{"formula": "Hf3Te2", "sg": "I4/mmm", "case": "Hf-site Re (10-fold site), 1 in every 15 substituted", "xc": "MACE-MPA-0 (machine-learned potential)", "remark": "doubtful: it includes the strain energy of another functional's geometry", "substitution energy [eV]": 0.6}
{"formula": "UPtGa", "sg": "P-62m", "xc": "DFT-PBEsol", "formation energy [eV per atom]": -0.5}
{"formula": "Mn5FeC2", "sg": "Pmn21", "xc": "PBEsol+DMFT", "computed band gap [eV]": 0.0}
{"formula": "Au4In3Sb", "sg": "I4/mmm", "case": "neutral Au monovacancy (next to 5 In and 1 Sb), 32-atom simulation cell, with respect to the elemental phases", "xc": "DFT-PBEsol", "formation energy [eV]": 0.6}
{"formula": "U2TlSe6", "sg": "Immm", "case": "(100) surface, 7.8 Å film", "xc": "DFT-PBEsol", "mean distance to the nearest neighbour [Å]": 2.688, "distance between the film's outermost nuclei [Å]": 6.263, "shortest distance between two atoms [Å]": 2.363}
{"formula": "chalcopyrite magnesium silicon arsenide", "sg": "I-42d", "case": "Mg-site Rh, 1 in every 16 substituted", "xc": "r2SCAN+rVV10", "net spin moment of the cell [μB]": 1, "largest spin moment on one atom [μB]": 0.450}
{"formula": "titanite-type CaGe2O5", "sg": "C2/c", "case": "Ge-site vanadium (6-fold site), 1 in every 8 substituted", "xc": "DFT (LDA)", "remark": "doubtful", "computed widest gap near the Fermi level [eV]": 1.984}
{"formula": "Ta3V8Au", "sg": "P3m1", "case": "neutral Ta vacancy (next to 1 Au, 3 Ta and 12 V), 36-atom cell, from the pure elements", "xc": "DFT-r2SCAN", "formation energy [eV]": 5.3}